With r2SCAN, we obtain for ScTiGe4 (Amm2) a calculated electronic band gap of 0.0 eV. Calculations on K2NaGaAs2 (Ibam) with r²SCAN+rVV10 yield a BTE-calculated LTC along the a axis at room temperature using r2SCAN of 1.99 W/m·K, a b-axis lattice thermal conductivity at room temperature from the Boltzmann transport equation with r2SCAN of 1.22 W/m·K, a c-axis phonon thermal conductivity κph at room temperature (Boltzmann transport equation, r²SCAN meta-GGA) of 2.71 W/m·K, a phonon mean free path at which the normalized cumulative κL reaches 0.5 (BTE with r2SCAN, T = 300 K) of 18.3 nm, a mean κ_lat at room temperature with no phonon–isotope scattering (r2SCAN phonon BTE) of 1.98 W/m·K and a τ_4ph⁻¹/τ_tot⁻¹ for heat-carrying modes (r2SCAN-BTE, T = 300 K) of 9.0 %. With an optimally tuned hybrid (PBE-based, with a spin-orbit correction), we obtain for Ag2InGaTe2Se2 (C2) a calculated difference between the minimum direct gap and the fundamental gap with the optimally tuned hybrid functional of 0.00 eV. With r2SCAN, we obtain for FeCoAs (P-62m) an RMS Fermi velocity vF,rms of 1.54 10⁵ m/s, an ωp,a of 1.19 eV, an ωp (E ∥ b) of 1.19 eV and a plasma frequency along the c axis of 0.89 eV. With r2SCAN, we obtain for Y3Se2S2 (C2/m) a mass density of 4.54 g/cm^3, a ΔE vs. competing phases of 3 meV/atom, an E_coh of 5.62 eV per atom and a density of states at the Fermi energy of 0.24 per eV per atom. Calculations on SrCaTi2Ge2O10 (P21) with r2SCAN yield a BTE-calculated LTC along the a axis at room temperature using r2SCAN of 3.42 W/m·K, a b-axis lattice thermal conductivity at room temperature from the Boltzmann transport equation with r2SCAN of 3.27 W/m·K, a c-axis phonon thermal conductivity κph at room temperature (Boltzmann transport equation, r²SCAN meta-GGA) of 2.90 W/m·K, a phonon mean free path at which the normalized cumulative κL reaches 0.5 (BTE with r2SCAN, T = 300 K) of 15.6 nm, a mean κ_lat at room temperature with no phonon–isotope scattering (r2SCAN phonon BTE) of 3.29 W/m·K and a τ_4ph⁻¹/τ_tot⁻¹ for heat-carrying modes (r2SCAN-BTE, T = 300 K) of 6.8 %. Calculations on the (010) surface of Ag2S3 (Fdd2) with r²SCAN+rVV10 yield a surface energy σ of 0.3 J m⁻². Calculations on Y3NiGe2 (Pnma) with PBEsol yield a bulk modulus B of 82 GPa. With r²SCAN+rVV10, we obtain for CuAu-ordered InGaP2 (P-4m2) a formation enthalpy of -0.4 eV per atom. Calculations on Al2SnTe (I-42d) with r²SCAN+rVV10 yield a net spin moment of 0.0 μ_B/atom. With G0W0@r²SCAN (with r²SCAN's spin-orbit coupling added), we obtain for zircon-type ZrSiO4 a calculated G0W0+SOC direct–fundamental gap difference of 0.28 eV. With r2SCAN, we obtain for Ca3AsP2 (P-62m) (carriers: holes, per-atom: 0.1) a SC transition temperature (r2SCAN, hole-doped, 0.1 h⁺/atom) of 0.0 K, a r2SCAN superconducting transition temperature from anisotropic theory with 0.1 holes per atom of 0.0 K, a r2SCAN electron-phonon coupling constant λ at a doping of 0.1 holes per atom of 0.25 and a r2SCAN logarithmically averaged phonon energy ħω_log at a doping of 0.1 holes per atom of 18.2 meV. With Meep, on r²SCAN+U with the gap of HSE06, we obtain for NpTi2O6 (C2/m) an extinction ratio of the wire grid at 193 nm of 28.9 dB and a WGP transmittance at 193 nm of 9 %. Calculations on Ho4Ir3 (R-3m) with r²SCAN+D4 yield a mass density of 13.58 g/cm^3, a ΔE vs. competing phases of -9 meV/atom and a density of states at the Fermi energy of 0.41 per eV per atom. With r2SCAN, we obtain for Zr5N2 (C2/c) a mass density of 6.62 g/cm^3, a ΔE vs. competing phases of 17 meV/atom, an E_coh of 6.59 eV per atom and a density of states at the Fermi energy of 0.57 per eV per atom. Calculations on Sr4Se3 (R-3m) with PBEsol yield a bulk modulus B of 34 GPa.